Calculated properties

[r²SCAN+rVV10] Li2MnN2 in #164, V_N^×, 45-atom cell: net spin moment of the cell = 27.98 μB, largest spin moment on one atom = 3.265 μB